SiO2 on Si0.75Ge0.25(110) strained to Si, Si dangling bond (backed by three Si, a centre of the Pb family) near the interface, 0.7 Å into the Si0.75Ge0.25 from interface 2, total charge 0, reaction: Si• + H2O → Si-OH + H
functional: HISS + transition-state theory with a kT/h prefactor
remark: one path at one site in one model; the bonds that change differ from those named; the released atom ends up bonded, not free; the products have a lower arrangement; not checked against measurements
log10(k_rev/s⁻¹) with zero-point energy correction at 125 °C: 5.3
log10(k_rev/s⁻¹) with zero-point energy correction at 400 °C: 8.7

a Si dangling bond (backed by three Si) near the interface of SiO2 on Si(001) (model 3), 0.8 Å into the Si from interface 2, total charge 0, reaction: Si• + HF → Si-F + H
functional: r2SCAN+rVV10 + transition-state theory with a kT/h prefactor
remark: one path at one site in one model; the released atom ends up bonded, not free; the products have a lower arrangement; not checked against measurements
log10(k_rev/s⁻¹) with zero-point energy correction at 125 °C: -3.7
log10(k_rev/s⁻¹) with zero-point energy correction at 400 °C: 3.3

O vacancy close to the interface of polar 4H-SiC surfaces with nitrided SiO2, 0.6 Å into the amorphous SiO2 from interface 2, the C face, (000-1), of 4H-SiC against nitrided SiO2, total charge +1, reaction: among the atoms of Si-H-C, a step that breaks C-H and forms C-Si and O-H
functional: r2SCAN + transition-state theory with a kT/h prefactor
remark: one path at one site in one model; a more direct path may be much lower; the products have a lower arrangement; not checked against measurements
log10(k_rev/s⁻¹) with zero-point energy correction at 125 °C: -9.1
log10(k_rev/s⁻¹) with zero-point energy correction at 400 °C: 0.1

an As dangling bond (backed by two Ga and one As) near the interface of Al2O3 on As-terminated GaAs(001), 1.2 Å into the GaAs from interface 1, the upper As-terminated (001) face of GaAs against Al2O3, total charge 0, reaction: among the atoms of As• + HCl, a step that breaks Cl-H and forms As-H
functional: HSE06 + transition-state theory with a kT/h prefactor
remark: one path at one site in one model; a more direct path may be much lower; not checked against measurements
log10(k_rev/s⁻¹) with zero-point energy correction at 125 °C: -9.8
log10(k_rev/s⁻¹) with zero-point energy correction at 400 °C: -0.3